Formula & Symmetry & Case & Method & Néel temperature from energy mapping [K] & measured \\
\hline
NaFeO2 & I-42d & transition: Néel & r²SCAN+U fit to orders, Monte Carlo & 723 & NaFeO2 (β, orthorhombic, Pna21): Néel temperature 723 K \\